First-principles data

When Al2Te3 (aluminum telluride) (space group Cc, no. 9) is calculated with r²SCAN+rVV10, the Pugh's ductility index (B/G) is 1.56, the longitudinal elastic wave velocity (v_l) is 3.48 km/s, the transverse wave speed c_T is 2.04 km/s, the mean acoustic wave velocity is 2.26 km/s, the Debye temperature (Θ_D) is 213 K and the theoretical minimum κ_L is 0.42 W/(m K).